Simulation summary

1. InFeMg$_3$N$_4$ [P6$_3$mc]: r²SCAN ΔH$_f$ -0.52 eV per atom
2. MnCuOSe [P1]: r²SCAN+rVV10 total magnetic moment per atom 0.18 μ_B/atom
3. Sn$_2$SrSe$_5$ [Pna2$_1$]: r²SCAN+rVV10 total magnetic moment per atom 0.00 μ_B/atom
4. Al$_2$Co$_5$Te$_3$ [P4/mmm]: r²SCAN+rVV10 density 6.67 g cm⁻³, ΔE vs. competing phases 215 meV atom⁻¹, cohesive energy per atom 4.08 eV per atom, D(E$_F$) 0.39 per eV per atom
5. Fe2Co [I4/mmm]: r²SCAN shear modulus of elasticity 105 GPa, Young's modulus 268 GPa
6. MoMn2C2 [Cmcm]: r²SCAN ΔH$_f$ -0.02 eV per atom
7. Zr$_3$HfO [P1]: a learned potential, Reuss's bound at 300 K, on a structure that the potential relaxed and DFT didn't MLIP-predicted bulk modulus (Reuss average) at room temperature 130.2 GPa
8. Th$_5$CdS$_4$ [R$\bar{3}$m]: r²SCAN total magnetic moment per atom 0.00 μ_B/atom
9. Fe$_2$YNaC$_4$ [Amm2]: r²SCAN total magnetic moment per atom 0.52 μ_B/atom
10. Mn3CrSe6 [R-3]: r²SCAN volume per atom 21.1 Å³ per atom
11. RuFeLa$_6$ [P2$_1$/m]: r²SCAN density 6.67 g cm⁻³, ΔE vs. competing phases 103 meV atom⁻¹, cohesive energy per atom 4.37 eV per atom, D(E$_F$) 0.86 per eV per atom
12. YCo2Cu2Al [Cmmm]: GGA-PBEsol ΔH$_f$ -0.26 eV per atom